First-principles data

1. Zr2FeCo3 in R-3m: r2SCAN formation energy -0.22 eV per atom
2. ScMgB in P6₃/mmc, #194: r2SCAN formation energy -0.45 eV per atom